We ran GGA-PBEsol on fluorite TiO₂ in Fm3̄m, cubic and found that its hole eff. mass (directional harmonic avg.) is 0.564 m_e. Measurements on TiO2 (anatase, I41/amd) find a hole mass of 0.8 m_e (298 K).